Simulation summary

Compound & Space group & Case & Theory & Result & measured \\
\hline
OsSbSe(010) surface & P21/c, no. 14 & t_film = 12.6 Å & PBE0@PBE & calculated lowest direct band-gap energy E_dir 1.434 eV & - \\
Rh-Bi compound Rh2Bi & Fm-3m, no. 225 & Pb atom occupying a Bi lattice site (Pb_{Bi}), 1 of 8 replaced & GGA-PBEsol & substitution energy E_sub 0.56 eV & - \\
trigonal Te & P3121 & (10-11) surface, 9.5 Å film & GGA-PBE & electron affinity (EA) 4.39 eV & Te (P3121): electron affinity 4.6 eV \\
chromium tungsten boride (CrWB2) & Amm2, no. 38 & (010) slab, t_film = 9.1 Å & SevenNet-l3i5 (machine-learned potential) & surface energy σ 3.45 J/m2 & - \\
GaInSTe(100) surface & Pmn21, no. 31 & t_film = 8.2 Å & PBE0@PBE & VBM depth below vacuum 6.13 eV & - \\
ScAlO3 (scandium orthoaluminate) & R3c, no. 161 & - & MACE-MPA-0 (machine-learned potential) & shear sound speed (polycrystalline) 5.086 km/s; θ_D from elastic constants 780.6 K & ScAlO3 (perovskite, Pnma): transverse speed of sound 5.72 km/s (isotropic aggregate value) \\
Ga10PN5As4 & Pm, no. 6 & - & GGA-PBE & calculated density 5.332 g/cc; mean nearest-neighbor separation 2.134 Å; lattice parameter a 6.288 Å; length of lattice vector b 3.620 Å; c lattice constant 15.16 Å; β (conventional cell) 97.89 deg & - \\
SnSb2Se2Te2 & R3m, no. 160 & - & HSE & calculated lowest direct band-gap energy E_dir 0.219 eV & - \\